DFT results

Calculations on TiHfMgSrO₆ in No. 25 with PBEsol (remark: doubtful: the cell and its end members may not have kept one structure) yield a ΔE_mix vs. P4mm Sr₂HfTiO₆ and P4mm Mg₂HfTiO₆ of -6.569 meV/atom.